Calculated properties

At the PBEsol on r²SCAN geometries level, La solute in ZrB2 (#191) (rich limits set by the pure elements or spontaneous vacancies, ignoring other compounds) (remark: the same calculation in r2SCAN missed its lab check; may not be converged with the cell's size; this route is in doubt) shows an equilibrium activation energy Q for diffusion via Zr vacancies in the Zr-rich limit, measured from its lowest-energy site of 11.64 eV and a Q (V_Zr mechanism, equilibrium, B-rich, from the most stable site) of 8.40 eV.